Calculated properties

Crystal; Space group; Case; Theory; Remark; Result
gaseous Ir(MeCp)(C2H4); -; name: (ethylene)(methylcyclopentadienyl)iridium; binary-encounter-Bethe (BEB) theory on Hartree-Fock orbitals with an ωB97M-V threshold; "not checked against measurements; Hartree-Fock's electronic state may differ from DFT's"; "peak total electron-impact ionization cross section 25.1 Å²; electron energy at the peak of the ionization cross section 73 eV"
H-covered Ge(110) with one adatom bound to each topmost Ge; -; etch step (*Ge)(*GeH)2GeH + H2O(g) + NH3(g) → (*Ge)(*GeH)2Ge(OH) + H2(g) + NH3(g) (H2O replacing H, with NH3 as the proton's relay), 1.36 nm² supercell; transition-state theory on HSE06-D3(BJ)//r2SCAN+rVV10; r2SCAN+rVV10 missed its lab check on barriers; "log10 of the rate constant of crossing the barrier in s⁻¹ (from the adsorbed state, 25 °C) -15.5; log10 of the rate constant of crossing the barrier in s⁻¹ (from the adsorbed state, 250 °C) -4.7; log10 of the rate constant of crossing the barrier in s⁻¹ (from the adsorbed state, 600 °C) 1.0"
gas-phase dissociation HfCl3(OPh) → HfCl3 + OPh; -; -; B2GP-PLYP-D3(BJ)//ωB97X-D3(BJ); "not checked against measurements; spin-contaminated"; bond dissociation energy at 0 K 4.89 eV
elementary step *SiHI2 → *SiI2 + *H on the Ni/Si-terminated (010) facet of NiSi in the cell setting with b < a < c; -; -; harmonic transition-state theory on optB88-vdW//rev-vdW-DF2; "the same calculation in rev-vdW-DF2 missed its lab check on barriers; a bond is so stretched that an adsorbate may be little more than its pieces; the barrier may be far too high, as the path may not begin at the reactant's lowest pose"; "log10 of the forward rate constant in s⁻¹ (200 °C) 9.6; log10 of the forward rate constant in s⁻¹ (300 °C) 10.2; log10 of the forward rate constant in s⁻¹ (400 °C) 10.7"
bare ruthenium(0001); -; "reaction MoCl5 → MoCl4* + Cl* at a full inhibitor layer of acetylacetone (enol) (bound by Hacac → C5H7O2* + ½ H2; 2.5 per nm²), 1.57 nm² surface unit cell"; rev-vdW-DF2//r2SCAN+rVV10; "not checked against measurements; the inhibitors move aside, over an unknown barrier"; reaction energy (from the separated reactants to the adsorbed products) -3.68 eV
HZO; Pc; vacancy–vacancy complex (V(Hf)–V(O)), polar orthorhombic phase, Hf and Zr in alternate (001) planes, charge -1, spin 1/2, on the O site with 2 Hf and 1 Zr at a mean 2.11 Å, about C1 symmetry, nucleus: O with 1 Hf at 2.09 Å and 2 Zr at 2.10 to 2.12 Å, 2.72 Å from the atom with the most spin; HSE06 hybrid DFT; this charge is never the stable one; net p spin on the atom (in its PAW sphere) 0.016 electrons
the aqueous cleavage of the Ge-O bond of Ge(OH)3-OSiH3 (a cluster model of SiGe's oxide) by HF with H3O⁺; -; 3 further explicit waters, etchant at 1 mol/L, its parts already together, associative path; LC-ωPBE-D3(BJ)/SMD//B3LYP-D4; this method missed its lab check; "Gibbs energy of the reactant complex relative to the separated reactants (25 °C) 29.3 kJ/mol; Gibbs energy of the first transition state relative to the separated reactants (Ge-F forms and H transfer, 25 °C) 46.0 kJ/mol; Gibbs energy of the first intermediate relative to the separated reactants (adduct, 25 °C) 36.6 kJ/mol; Gibbs energy of the second intermediate relative to the separated reactants (adduct, 25 °C) 27.8 kJ/mol; Gibbs energy of the third transition state relative to the separated reactants (Ge-O breaks, 25 °C) 33.7 kJ/mol; Gibbs energy of the product complex relative to the separated reactants (25 °C) 30.0 kJ/mol"
a-SiO2 slab with 4.1 surface OH per nm²; -; "reaction O-H* + Hf(NO3)4 → O-Hf(NO3)3* + HNO3 at a full inhibitor layer of (dimethylamino)trimethylsilane (bound by SiMe3(NMe2) + H* → SiC3H9* + C2H7N; 2.8 per nm²), 1.45 nm² surface unit cell"; r2SCAN+rVV10; "one patch of a glass that a learned potential made; the slab has a lower form"; "reacting H-O distance at the transition state (shorter of two) 1.16 Å; reacting H-O distance at the transition state (longer of two) 1.31 Å; reacting Hf-O distance at the transition state (shortest of 3) 2.17 Å; reacting Hf-O distance at the transition state (longest of 3) 3.21 Å"
reaction Ru(C6H6)* → Ru(cyclo[CCHCHCHCHCH])* + H* on Al-terminated RuAl(100); -; -; RPBE//rev-vdW-DF2; -; activation barrier from the adsorbed reactant 2.36 eV
Sb/1H-MoTe2 free-standing monolayer with one Te2 double vacancy, both Te atoms of a column removed (one Sb atom); -; -; HSE06+rVV10 on r2SCAN+rVV10 geometries; the same calculation in r2SCAN+rVV10 missed its lab check; "binding energy (at its deepest site, against the free atom, positive if bound) 3.65 eV; energy relative to the free atom (at the transition state for passing through) -3.69 eV; energy relative to an adatom on the pristine sheet (at its deepest site) -3.16 eV; energy relative to an adatom on the pristine sheet (at the transition state for passing through) -3.19 eV"
the gas-phase dissociative ionization e⁻ + Zn(SH)2 → Zn(SH)⁺ + SH + 2 e⁻; -; -; ωB97M-V//ωB97X-D3(BJ); not checked against measurements; thermochemical threshold energy at 0 K 11.71 eV
Si3Ge (P-4m2) with Sb on 12.5% of the Ge sites (1.5×10²¹ cm⁻³); -; ordered alloy, periodic array of neutral dopants, at the undoped r2SCAN lattice, no spin-orbit coupling; LAK on r2SCAN geometries; the same calculation in HSE06 missed its lab check; "optical effective mass (undoped host with as many electrons in rigid bands) 0.473 m_e; unscreened plasma energy (undoped host with as many electrons in rigid bands) 2.10 eV"